Compound & Space group & Case & Method & Bulk modulus B [GPa] \\
\hline
Cs₂KBi₂Br₉ & P-3m1 & - & r2SCAN+rVV10 & 16 \\
Ba₃Si₄P₆ & P2₁/m & - & r2SCAN & 55 \\
Ta₂V₃Ru & P6₃/mmc & - & r2SCAN+rVV10 & 239 \\
half-Heusler LuPtSb & F-43m & - & r2SCAN+rVV10 & 120 \\
V-phase Sc₂AlSi₂ & - & spin-unpolarized & r2SCAN+rVV10 & 109 \\
MgPd₈Sb₂ & P4/mmm & - & r2SCAN & 115 \\
CaAs2P & P-1 & - & r2SCAN & 48 \\
Ga₃AsTeSe₂ & Cm & - & r2SCAN+rVV10 & 47 \\
Zr₂GeAsTe₂ & P-4m2 & - & PBEsol & 99 \\
CaY & R-3m & - & r2SCAN & 28 \\
Ca₃Pd₇Si₄ & C2/m & - & r2SCAN & 113 \\
SmAg₃Te₃ & R-3 & - & r2SCAN+rVV10 & 43 \\
SrGe(BO₃)₂ & R-3 & - & r2SCAN & 132 \\
hardystonite (Ca₂ZnSi₂O₇) & - & - & r2SCAN & 100 \\
Rb3Pt4Tl4 & I-43m & - & PBEsol & 59 \\
thallium chromate (Tl₂CrO₄) & Pnma & - & r2SCAN+rVV10 & 34 \\
Sc₅GeTe₄ & I4/m & - & r2SCAN+rVV10 & 68 \\
Ba₈InRh₇F₄₀ & P-1 & - & r2SCAN & 56 \\
HfTi₂Ge & Cmcm & - & r2SCAN & 130 \\
Ag₂CdSnSe₃S & Cm & - & r2SCAN+rVV10 & 54 \\
Ce₂Pd₉Sb₃ & Cmcm & - & r2SCAN & 127 \\
Sc4S3 & Cmmm & - & r2SCAN+rVV10 & 96 \\
Eu7Er8VTe16 & R-3m & - & r2SCAN+rVV10 & 53 \\
Ga₂AlAsTe₃ & Cm & - & r2SCAN & 40 \\